Computed values

* amorphous SiO2 with 4.1 OH per nm², C atom (in C4H10OSi; bonded to 2 H, C and Si) of the adsorbed product of the step O-H* + O-Si(nPr)(OMe)2* → (O)2Si(nPr)(OMe)* + MeOH (earlier: Si(nPr)(OMe)3 binds at O-H and loses OMe as MeOH), coverage 0.69 per nm²: PBEsol ΔSCF on r2SCAN+rVV10 geometries (remark: its lab check passed, but had no case like this; one small patch, and a learned potential made the glass; the surface is metastable, as it has a lower form; the product may have lower forms) core-level C 1s binding energy (from the vacuum level of the adsorbate-free surface, calibrated to one measured line) 290.28 eV
* H-covered Ru(0001) (θ = 1 ML, fcc sites), C atom (in C5H9N2, which has no bond to the surface; bonded to 3 H and N; one of 2 alike) of reacted 1,3-dimethylimidazol-2-ylidene (turned into C5H9N2 (with H from the slab, with no bond to the surface)), coverage 0.99 × 10¹⁴ cm⁻²: r2SCAN ΔSCF on r2SCAN+rVV10 geometries (remark: its lab check passed, but had no case like this; other products may be lower; the hole is probably overscreened in this small cell; a charge-transfer final state, so the main line may lie higher) core-level C 1s binding energy (from the Fermi level, calibrated to one measured line) 287.44 eV
* HfO<sub>2</sub>(001) (monoclinic, fluorinated, bridging F: 7.6 nm⁻²), C atom (bonded to 3 H and O) of intact adsorbed MeOH, coverage 0.95 × 10¹⁴ cm⁻²: PBEsol ΔSCF on r2SCAN+rVV10 geometries (remark: its lab check passed, but had no case like this; one of several forms of this termination; the surface is metastable, as it has a lower form) core-level C 1s binding energy (from the vacuum level of the adsorbate-free surface, calibrated to one measured line) 292.35 eV
* adsorbate-free Si(100) with buckled Si-Si dimers in a p(2×2) arrangement, C atom (in C9H17HfN2; bonded to 3 H and N; one of 4 alike) of the adsorbed product of the step HfCp(NMe2)3 → Hf(C5H5)(NMe2)2* + NMe2*, coverage 0.85 × 10¹⁴ cm⁻²: HSE06 ΔSCF on r2SCAN+rVV10 geometries (remark: its lab check passed, but had no case like this; the product may have lower forms) core-level C 1s binding energy (from the vacuum level of the adsorbate-free surface, calibrated to one measured line) 290.76 eV